[HSE06 hybrid DFT] (10-10)-oriented R8 silicon surface (R-3), 6.1 Å film, hydrogen-capped: computed band-gap energy = 2.2 eV [experimental value: bulk Si (cubic, Fd-3m): band gap 1.12 eV (298 K)]
[HSE06@PBE] (010)-oriented orthorhombic CaHgF4 surface (Cmmm), 11.1 Å film: computed smallest valence-to-conduction band gap at the same k-point = 3.824 eV
[DFT-LDA] trigonal In4TeSe2S (P3m1), Zn(In) defect (site 1 of 4), 1 in 16 (remark: doubtful: it includes the strain energy of another functional's geometry): substitution energy E_sub = 0.5 eV
[DFT (PBE)] orthorhombic HfZrTiN3 (Imm2): near-Fermi-level density of states (DOS, window half-width ≈ 0.2 eV) = 0.399 states/eV per atom
[DFT (PBEsol)] (110)-oriented B2 HfCo surface, 8.8 Å film (remark: not the ground state): specific surface energy = 1.9 J/m^2
[MACE-MPA-0 (machine-learned potential)] LiTiO2 (I41/amd), (100) surface, 6.1 Å film: specific surface energy = 0.7 J/m^2
[r2SCAN meta-GGA] chalcopyrite zinc germanium arsenide (I-42d), V(Ge)[0] defect, 32-atom cell, from the pure elements (remark: doubtful: it includes the strain energy of another functional's geometry): E_form = 3.4 eV
[DFT (PBEsol)] cubic KBa (Pm-3m): near-Fermi-level density of states (DOS, window half-width ≈ 0.4 eV) = 1.470 states/eV per atom, isotropically averaged Drude plasma energy = 2.916 eV, ρ0λ averaged over transport directions = 25.46 10⁻¹⁶ Ω m², mixing energy relative to K and Ba in the Im-3m structure = 164.3 meV/atom